Simulation summary

With HSE06 on r2SCAN geometries, we obtain for a Ga atom (bonded to 5 O at 1.87 to 2.09 Å) in amorphous oxide with a metal composition of In:Ga:Zn = 1:4:1 (defect-free, melt-quenched sample 5) (remark: such values missed their lab check; a learned potential made the glass) a NQCC C_Q for Ga-71 of -26.2 MHz.
With DFT (r2SCAN), we obtain for an argon interstitial defect in Ti2N (P42/mnm) (a further low-energy site, Ar surrounded by 8 Ti and 4 N, offset 1.93 Å from the closest undisplaced Ti position) an energy quantum of the softest of the three localised argon vibrations with the host held fixed of 24 meV, a second-lowest of the three local vibrational mode energies of Ar (host atoms fixed) of 44 meV and a highest vibrational mode energy ħω of Ar (host atoms fixed) of 44 meV.
Calculations on the product complex of the gas-phase ligand exchange MoCl4 + Al(C2H5)3 → Mo(C2H5)Cl3 + Al(C2H5)2Cl (triplet) with ωB97X-D3(BJ) yield a Mayer bond order of the extra chlorine–aluminum bond connecting the two reactant fragments of 0.55, a net Hirshfeld charge on the first reactant moiety of -0.08 e and a sum of atomic spin populations over the first reactant of 1.96.
With a mean-field microkinetic model on r2SCAN+rVV10//rev-vdW-DF2 (worse than guessing on published processes), we obtain for thermal ALD of Mo5Si3 on Si-terminated Mo5Si3(110) from Mo((CH3)3CN)2(N(CH3)2)2, then Si2Cl6, then H2 (doses: 10 Pa for 2 s then 100 Pa for 10 s then 100 Pa for 10 s, with 5 s purges) (remark: this model missed its lab check; growth from the precursor alone may be false; the model has no sink for the precursor's carbon, so any that stays limits growth; saturation is unsure, as dense layers rebuild the surface; no growth of Mo5Si3, with solid Si3N4 favoured; that may be false, as this functional puts deposition too far uphill) a net Mo gain per ALD cycle at a substrate temperature of 400 °C of 0.00 atoms/nm² and a net Si gain per ALD cycle at a substrate temperature of 400 °C of 0.00 atoms/nm².